DFT results

* reactant complex (RC) for the ligand-exchange reaction MoF6 + AlCl3 → MoClF5 + AlCl2F in the gas phase, singlet: ωB97X-D3(BJ) entropy at 298 K and 1 bar relative to the separated reactants -137.8 J/(mol K), total Hirshfeld charge on the first reactant's atoms 0.29 e
* rock-salt mercuric telluride, r2SCAN structure: r²SCAN (remark: without dispersion, so weakly bound layers or chains may lie too far apart; the lattice has imaginary phonons at 295 K in one or more functionals) mean Fermi velocity 9.15 ×10⁵ m/s
* Ti at the coherent twin boundary of a Σ3 (111)[1-10] symmetric tilt bicrystal of fcc Ir, substituting for Ir, 5.21 solute atoms per nm²: r2SCAN + Landauer transport (remark: this method missed its lab check on pure metals' clean boundaries; may not be converged) specific resistance added to the clean boundary's 0.272 fΩ m², specific resistance 0.369 fΩ m², mean electron reflection probability 41.2 %, Landauer conductance per area 1.115 ×10¹⁵ S/m²
* an O vacancy near the interface of SiO2 on Si3N4, 4.1 Å into the amorphous SiO2 from interface 2, at a site bonded to 2 Si: HISS (remark: one site in one model; a metastable level in HSE06; the same calculation in HSE06 missed its lab check) transition level above valence band of amorphous Si3N4 (+1/0) 2.66 eV
* alpha-cristobalite SiO2 (101) surface, single silanol coverage 4.9 /nm², reaction O-Si(OEt)3* + H2O → O-Si(OH)(OEt)2* + EtOH (co-reactant's ligand exchange; following O-H* + Si(OEt)4 → O-Si(OEt)3* + EtOH; the grafted Si is bonded to one O of the surface), 1.63 nm² cell: rev-vdW-DF2//r2SCAN+rVV10 (remark: not checked against measurements) adsorption energy before reaction (negative if bound) -0.70 eV, reaction energy (from the separated reactants to the separated products) 0.29 eV, reaction energy (from the separated reactants to the separated products, at the best site found) 0.13 eV, reaction energy (from the separated reactants to the adsorbed products, before desorption) 0.01 eV, desorption energy of the gaseous product 0.28 eV
* CH3CH(CH3)CH3 on Hf/N-terminated HfN(100): rev-vdW-DF2 (remark: this method missed its lab check on binding energies; the program warned about an electronic state) harmonic free energy of adsorption at 10 Pa (200 °C) 0.71 eV, harmonic free energy of adsorption at 10 Pa (300 °C) 0.94 eV, harmonic free energy of adsorption at 10 Pa (400 °C) 1.16 eV
* BaCuBi (space group P6_3/mmc), r2SCAN structure: r2SCAN + Boltzmann transport with a constant relaxation time (remark: this method missed its lab check on Hall coefficients for a constant mean free path; without dispersion, so weakly bound layers or chains may lie too far apart; its Fermi surface is small, so slight doping could change this greatly; it has a gap, or nearly one, in some functional, so may be no metal; so anisotropic that a polycrystal's value can lie far from the mean) ordinary weak-field Hall coefficient at 295 K (negative if electron-like) (field along a) 1380 ×10⁻¹⁰ m³/C, ordinary weak-field Hall coefficient at 295 K (negative if electron-like) (field along c) 9730 ×10⁻¹⁰ m³/C, ordinary weak-field Hall coefficient at 295 K (negative if electron-like) (averaged over directions) 4160 ×10⁻¹⁰ m³/C
* AlB2-type vanadium diboride: r2SCAN + Boltzmann transport (remark: this method missed its lab check) electron mean free path at 295 K, as ρλ over the phonon-limited resistivity (along a) 8.87 nm, electron mean free path at 295 K, as ρλ over the phonon-limited resistivity (along c) 9.81 nm, current-weighted electron mean free path at 295 K (along a) 9.50 nm, current-weighted electron mean free path at 295 K (along c) 10.3 nm
* bond scission of adsorbed MoO(CH2CHCH2) that gives Mo(CH2CHCH2)* and O* on molybdenum (110): harmonic transition-state theory on r2SCAN+rVV10//rev-vdW-DF2 (remark: the same calculation in rev-vdW-DF2 missed its lab check on barriers) log10 of the forward rate constant in s⁻¹ (200 °C) 3.7, log10 of the forward rate constant in s⁻¹ (300 °C) 5.4, log10 of the forward rate constant in s⁻¹ (400 °C) 6.6, log10 of the backward rate constant in s⁻¹ (300 °C, per site at unit coverages) 6.0
* interstitial H at the metastable form of the coincidence interface of C54 TiSi2(001) with N-terminated wurtzite AlN(000-1), one solute atom per 0.79 nm², matched at 4:9 surface cells, rotated by 0.1°, AlN strained by 2.5% and 1.9%, with a the shortest axis and c the longest: GGA-PBEsol (remark: the same calculation in r2SCAN missed its lab check; an idealized interface, with no sites tried inside the AlN; the clean interface may be only metastable; the conductor would break within itself first) Rice-Wang change in the work of separation per solute atom (negative if embrittling) (solute on the TiSi2 fracture surface) -0.04 eV
* ZnCl2 on the clean bixbyite In2O3(111) surface, coverage 0.56 per nm², intact: RPBE-D3//r2SCAN+rVV10 (remark: not checked against measurements) adsorption energy (negative if bound) -1.89 eV
* bare TiN(100) versus amorphous SiO2 with 4.1 OH per nm², initial uptake of (2,4-dimethylpentadienyl)(ethylcyclopentadienyl)ruthenium after the inhibitor butanethiol (100 Pa; a full layer wherever it stays), precursor at 10 Pa: transition-state theory on r2SCAN+rVV10 (no better than guessing on published processes) (remark: this method missed its lab check on sticking probabilities; first steps on ideal surfaces, not a film's selectivity; one patch of a glass that a learned potential made; the limits are for a further step that takes 1 s or no time; the slab has a lower form; this approach missed its lab check on selectivity; uptake on SiO2 is rough; uptake on TiN(100) is rough) lower limit of log10 of the uptake rate on TiN(100) over that on SiO2 (150 °C) -92.8, upper limit of log10 of the uptake rate on TiN(100) over that on SiO2 (150 °C) -85.1